Calculated properties

DFT-r2SCAN gives Ni3Ag6InSb (Cm) (+1% uniaxial strain along [010], other dimensions held) an average nearest-neighbor distance ⟨d_NN⟩ of 2.744 Å, a min. Ni–1NN distance of 2.727 Å and a distance from Ni to its farthest first-shell neighbor of 3.024 Å. r2SCAN+D3(BJ) gives monoclinic Bi₇SbSe₁₂ (#6) (on the lattice of Bi7SbS12) an average nearest-neighbor distance ⟨d_NN⟩ of 2.764 Å and an average first-shell bond length around the Se site of 2.870 Å. r2SCAN+rVV10 predicts that trigonal GeSb₄Se₇ (#164) (+1.5% uniaxial strain along [1-100], other dimensions held) has an average nearest-neighbor distance ⟨d_NN⟩ of 2.815 Å, a min. Se–1NN distance of 2.789 Å and a distance from Se to its farthest first-shell neighbor of 3.008 Å. r2SCAN+D3(BJ) gives triclinic WSBr₄ (#2) (on the lattice of WSCl4) an average nearest-neighbor distance ⟨d_NN⟩ of 2.327 Å and an average first-shell bond length around the Br site of 2.448 Å.